At the GGA-PBEsol level, Mg2PtPd3 (space group Cmmm) (+2.25% biaxial strain in the (001) plane, other dimensions held) shows a D(E) averaged from about 0.2 eV below to about 0.2 eV above EF of 0.465 states/eV per atom, an energy relative to the unstrained structure of 13.47 meV atom⁻¹ and an average in-plane stress (tensile positive) of 5.995 GPa. According to r²SCAN, InCu2Ta (space group P4/mmm, no. 123) has a D(E) averaged from about 0.2 eV below to about 0.2 eV above EF of 0.397 states/eV per atom and an average Fermi velocity of 7.460 10⁵ m/s.